DFT results

Crystal, Space group, Theory, Lowest optical phonon at the zone centre (negative if imaginary) [cm⁻¹]
Ag2HgGe, F-43m, PET-MAD-S 1.6 (machine-learned potential), 31.04